Calculated properties

With PBEsol, we obtain for monoclinic Cd8SeS3Te4 [Pm, No. 6] a formation energy referenced to the R3m phases of Cd2SeTe and Cd2STe of 0.664 meV atom⁻¹.
Calculations on monoclinic Cd4SeSTe2 [Pm, No. 6] with LDA (remark: doubtful: it includes the strain energy of another functional's geometry) yield a formation energy referenced to the R3m phases of Cd2SeTe and Cd2STe of 0.171 meV atom⁻¹.
Calculations on monoclinic Cd8Se3STe4 [Pm, No. 6] with PBEsol yield a formation energy referenced to the R3m phases of Cd2SeTe and Cd2STe of 0.552 meV atom⁻¹.